{"compound": "bixbyite In2O3", "space_group": "Ia-3", "system": "N on O's site next to Zn on In's site, charge +1, spin 1/2, on the In site with 6 O at a mean 2.19 Å, about C1 symmetry, nucleus: In with 5 O at 2.09 to 2.19 Å, 3.44 Å from the atom with the most spin", "method": "r2SCAN on HSE06 geometries", "CQ(¹¹⁵In) [MHz]": 284, "Voronoi spin population of the atom [electrons]": 0.001}